First-principles data

| crystal | space group | theory | P_sp [μC/cm²] |
|---|---|---|---|
| monoclinic ZnO2H2 | P21 | rev-vdW-DF2, at 0 K, by one route | 4.7 |
| rhombohedral LiLa2FeO6 (lithium lanthanum iron oxide) | R-3 | r²SCAN+U, at 0 K, by one route | 0.0 |